Calculated properties

| Formula | Space group | Theory | Result |
|---|---|---|---|
| Ti3O5 | C2/m, #12 | r2SCAN meta-GGA | total magnetic moment per atom 0.25 μB/atom |
| InMg23Sr6 | Fm-3m, #225 | r2SCAN, Reuss's bound at 300 K | B_R (300 K, r2SCAN) 28.3 GPa |